According to rev-vdW-DF2, gaseous Au(C9H18N2)(hmds) (C9H18N2 has SMILES CC(C)N1[C-]=[N+](C(C)C)CC1) (derived from the crystal (space group C2/c, 2 formula units per primitive cell)) has a lowest normal-mode frequency (harmonic) of 13 1/cm.